Simulation summary

According to DFT-PBE, monoclinic GaAl2As3 (Cm) (Cm configuration, 44% heteroatomic pairs) has a configurational energy relative to the ordered Cm structure containing 39% unlike pairs of 0.170 meV atom⁻¹.